Calculated properties

PET-MAD-S 1.6+D3(BJ) (machine-learned potential) predicts that BaLuAgS2Te (Cmcm) has an E_form of -1.71 eV/atom.